Calculated properties

At the r²SCAN level, B3C2Nb4 [Cmcm, No. 63] shows a bulk modulus of 295 GPa.

According to r²SCAN, Ni4RhZn5 [P4/mmm, No. 123] has a bulk modulus of 175 GPa.

At the r2SCAN+rVV10 level, Au2BaGeS3Se [P1, No. 1] shows a bulk modulus of 36 GPa.

At the r2SCAN+U level, FeNbF6 [P-1] shows a bulk modulus of 15 GPa.

According to r2SCAN+rVV10, Cl5InK4 [C2/m, No. 12] has a bulk modulus of 22 GPa.

At the r2SCAN+rVV10 level, Na4Ge2Te5 [P-1] shows a bulk modulus of 20 GPa.

According to r²SCAN, Al2IrNTi3 [Fd-3m, No. 227] has a bulk modulus of 196 GPa.

At the r²SCAN level, In3La12Zr [P4/mmm, No. 123] shows a bulk modulus of 36 GPa.

At the r²SCAN level, O4SSr [Cmcm, No. 63] shows a bulk modulus of 58 GPa. In experiments on O4SSr (celestite, Pnma), the bulk modulus is 82.5 GPa (isotropic polycrystal average).

At the r²SCAN level, ThCr2Si2-type Co2Se2Tl shows a bulk modulus of 45 GPa.

According to r²SCAN, Fe4Ni [I4/m] has a bulk modulus of 185 GPa. Measurements on Fe0.8Ni0.2 (alloy, ε (hcp), P63/mmc) find a bulk modulus of 171.8 GPa (high-pressure phase, extrapolated to zero pressure, diamond-anvil XRD).

At the r²SCAN level, Al4BaO7 [Pmn21, No. 31] shows a bulk modulus of 47 GPa.